DFT results

At the DFT (PBE) level, a 2D slab of gallium telluride (GaTe) shows an average electron effective mass of 0.28 m₀.

At the DFT (PBE) level, rhombohedral BaPbOS (#160) (-2% uniaxial strain along [0001]) shows an average electron effective mass of 0.30 m₀.

According to DFT (PBEsol), rhombohedral MgZn2O3 (#146) has an average electron effective mass of 0.22 m₀.

According to rev-vdW-DF2, monoclinic SnGeO3 (#12) (+1.5% biaxial strain in the (001) plane) has an average electron effective mass of 0.44 m₀.

According to DFT (PBEsol), chalcopyrite magnesium silicon phosphide (#122) (+1.6% uniaxial strain along [001], other dimensions held) has an average electron effective mass of 0.35 m₀.

According to vdW-DF-cx, monoclinic Ga2AlBN4 (#8) (at 3 GPa) has an average electron effective mass of 0.29 m₀.

At the MS2 level, orthorhombic Hf2ZrTiO8 (#35) (-1% uniaxial strain along [100]) (remark: doubtful) shows an average electron effective mass of 1.51 m₀.

According to SCAN, Ga2Al2P3As (Amm2) (+1.8% shear strain between [001] and [010]) (remark: doubtful: the result may have an error that comes from the set-up or the analysis) has an average electron effective mass of 0.30 m₀.

According to DFT-LDA, rhombohedral Cs2In2Br3F3 (#160) (+1.2% biaxial strain in the (0001) plane) has an average electron effective mass of 0.63 m₀.

According to DFT (PBE), monoclinic ZrTi5N4O6 (#8) (-1% biaxial strain in the (001) plane) (remark: doubtful) has an average electron effective mass of 1.18 m₀.

At the DFT (PBE) level, tetragonal LaSiGeTaO8 (#119) (-0.75% biaxial strain in the (100) plane) (remark: doubtful) shows an average electron effective mass of 2.27 m₀.

At the SCAN level, monoclinic In2GaAl2P5 (#8) (remark: doubtful) shows an average electron effective mass of 0.40 m₀.

According to r2SCAN meta-GGA, tetragonal Sn2ZrTiO6 (#99) (remark: doubtful) has an average electron effective mass of 1.06 m₀.

At the r2SCAN meta-GGA level, rhombohedral LaBiAl2O6 (#155) shows an average electron effective mass of 0.32 m₀.

According to DFT-LDA, trigonal W3MoSe6Te2 (#156) (+0.75% biaxial strain in the (0001) plane) has an average electron effective mass of 0.55 m₀.

According to DFT (PBEsol), alpha-PbO2-type titanium dioxide (+1.6% uniaxial strain along [001], other dimensions held) (remark: doubtful) has an average electron effective mass of 1.86 m₀. Measurements on unstrained TiO2 (anatase, I41/amd) find an electron mass of 1 m_e (single crystal).

According to DFT (PBEsol), trigonal Ti2Si3C5 (#156) (+2.4% uniaxial strain along [1-100]) has an average electron effective mass of 0.82 m₀.

At the DFT (PBEsol) level, rhombohedral Li2TaNbO6 (#148) shows an average electron effective mass of 0.61 m₀.

According to rev-vdW-DF2, monoclinic manganese(II) chloride (MnCl2) (#12) (-2% biaxial strain in the (001) plane) (remark: doubtful) has an average electron effective mass of 2.03 m₀.

At the rev-vdW-DF2 level, trigonal W2Se3Te (#156) (-2% uniaxial strain along [11-20]) (remark: doubtful) shows an average electron effective mass of 0.46 m₀.

At the DFT (PBEsol) level, SnSi4C5 (R3m) (-1.5% biaxial strain in the (0001) plane) shows an average electron effective mass of 0.37 m₀.

At the GFN1-xTB (tight binding) level, monoclinic Si2GeN4 (#11) (+3.6% shear strain between [100] and [010]) shows an average electron effective mass of 0.96 m₀.

According to PBE+D3(BJ), tetragonal silica (SiO2) (#140) has an average electron effective mass of 0.47 m₀. In experiments on SiO2 (amorphous), the electron mass is 0.5 m_e (film, tunnelling effective mass, thermally grown thin oxide, Fowler-Nordheim tunnelling).

At the AM05 level, monoclinic GaAl2As2P (#8) (remark: doubtful) shows an average electron effective mass of 0.34 m₀.